Y3RhPt2Zn3 (P-62m)
functional: r2SCAN
interband ε2 (0.5 eV): 105
interband ε2 (0.75 eV): 58
interband ε2 (1 eV): 31
interband ε2 (1.25 eV): 28
interband ε2 (1.5 eV): 24
interband ε2 (2 eV): 12